Simulation summary

When VS₂ [Pa3̄] (++−− spin pattern) is calculated with PBEsol+U+SOC, the calculated bandgap is 1.07 eV. We ran HSE06 hybrid DFT on 2H-ZnSe (uniaxial strain ε = -0.75% along [11̄00]) and found that its calculated bandgap is 2.36 eV. Measurements on unstrained ZnSe (wurtzite, P63mc) find a band gap of 2.8 eV. When Ba₆Bi₃N₂ [I4/mmm] (uniaxial strain ε = +1% along [110]) is calculated with HISS (remark: doubtful: it relaxed to a cell whose proportions differ from the given one's by over 8%), the calculated bandgap is 0.00 eV. When Mg₅PdIn₂ [I4/mmm] (+1% biaxial strain in (001), no Poisson relaxation) is calculated with mBEEF, the calculated bandgap is 0.00 eV. When Mn₂FeCoC₄ [I4̄] is calculated with HSE06 hybrid DFT, the calculated bandgap is 0.00 eV. When Au3Sn [Fm-3m] is calculated with OFR2, the calculated bandgap is 0.00 eV. We ran HSE06 hybrid DFT on Co3Ga [Cmcm] (on the lattice of Co3Si) (remark: doubtful: it relaxed to a cell whose proportions differ from the given one's by over 8%) and found that its calculated bandgap is 0.00 eV. When YIn3C3 [P63/mmc] is calculated with HISS, the calculated bandgap is 1.60 eV. When Pb2HfZrO6 [Fm-3m] (on the lattice of Pb2HfTiO6) is calculated with HSE06 hybrid DFT, the calculated bandgap is 3.48 eV. When ordered PbSe₀.₈Te₀.₂ [R3m] is calculated with HSE06 hybrid DFT, the calculated bandgap is 1.45 eV. We ran MS-PBEl on Mn₂PdAl₃ [P4/mmm] (magnetic ordering: ferromagnetic) and found that its calculated bandgap is 0.00 eV. We ran WC on HfPd₂Te₃Se₃ [P3m1] and found that its calculated bandgap is 0.00 eV.